{"formula": "FeCo₂", "sg": "P3̄m1", "case": "(0001)-oriented surface, film thickness 18.5 Å", "xc": "MEAM (force field)", "specific surface energy [J m-2]": 1.91}
{"formula": "ordered Sn₀.₅Ge₀.₅", "sg": "P3m1", "case": "Mn_Sn, 1 of 18 replaced", "xc": "r²SCAN", "remark": "doubtful", "substitution energy E_sub [eV]": 0.82}
{"formula": "AuPdSn2", "sg": "P-3m1", "case": "(11-20) surface, 6.3 Å film", "xc": "GGA-PBE", "specific surface energy [J m-2]": 0.75}
{"formula": "Ga₄P₃N", "sg": "P4̄3m", "case": "Se_N, 1 of 4 replaced", "xc": "GGA-PBE", "substitution energy E_sub [eV]": -1.40}